LDA gives CaCdGe [P4/nmm] a V/N of 22 Å³ per atom.
r2SCAN+SOC predicts that LaRu2Ge2 [I4/mmm] has a calculated electronic band gap of 0.0 eV.